DFT results

## scheelite-type LuVO4 (space group I41/a)
PBEsol results
conduction-band effective mass: 2.07 m₀

## HfPt₂Se₆ (space group #12)
GLLB-SC results
conduction-band effective mass: 0.60 m₀

## AgAlGeS₄ (space group #82), -2% uniaxial strain along [001]
HSE06 results
remark: doubtful
conduction-band effective mass: 0.88 m₀

## Ga₂SeSTe (space group #9), +3% shear strain between [010] and [001]
HSE06 results
remark: doubtful
conduction-band effective mass: 0.38 m₀

## Sr2AlNbO6 (space group P4/mmm)
HLE17 results
remark: doubtful
conduction-band effective mass: 0.47 m₀

## K2MgCl2Br2 (space group I4/mmm)
PBEsol results
conduction-band effective mass: 0.36 m₀

## C₆H₃F₃ (space group #15), at 3 GPa
rVV10 results
conduction-band effective mass: 2.66 m₀

## AuPF₆ (space group #216)
HSE06 results
conduction-band effective mass: 0.61 m₀

## TiSn₃S₈ (space group #156)
r2SCAN+D3(BJ) results
remark: doubtful
conduction-band effective mass: 1.13 m₀

## C6H16O14 (space group P-1), -1.5% biaxial strain in the (001) plane
HISS results
conduction-band effective mass: 0.68 m₀

## MgLa₂SiO₆ (space group #148)
LDA results
conduction-band effective mass: 0.85 m₀

## PbAt2 (space group R-3m)
r2SCAN+rVV10+SOC results
conduction-band effective mass: 0.12 m₀

## C₁₈H₁₀S₄ (space group #2), at 6 GPa
r2SCAN+rVV10 results
conduction-band effective mass: 0.59 m₀

## C₁₀H₁₀Cl₄N₂Pt (space group #12), at 3 GPa
LDA results
conduction-band effective mass: 2.15 m₀

## Cs3AuGe4 (space group Pmmn), +2.4% biaxial strain in the (001) plane
PBEsol results
conduction-band effective mass: 0.92 m₀

## C₄H₉Cl₂F₃O₃PSeSb (space group #14)
HSE06+D3(BJ) results
conduction-band effective mass: 2.33 m₀

## C22H15F2O6P (space group P1)
PBEsol+D3(BJ) results
remark: doubtful
conduction-band effective mass: 6.96 m₀

## KLiNb₂Se₆ (space group #146)
r²SCAN results
conduction-band effective mass: 1.10 m₀

## Ag3TlZrS4 (space group P-43m)
r²SCAN results
remark: doubtful
conduction-band effective mass: 0.66 m₀

## C₄H₁₂P₁₀S₈ (space group #2)
rVV10 results
conduction-band effective mass: 1.19 m₀

## CIn₄Cl₆O (space group #160)
rev-vdW-DF2 results
conduction-band effective mass: 1.39 m₀

## HgMg₂S₂Se (space group #160)
PBEsol results
conduction-band effective mass: 0.11 m₀

## SiH₂Br₂ (space group #15)
r2SCAN+D3(BJ) results
remark: doubtful
conduction-band effective mass: 0.77 m₀

## BaAl2Ga2O7 (space group P63/m), at 4.5 GPa
r2SCAN+rVV10+SOC results
conduction-band effective mass: 0.40 m₀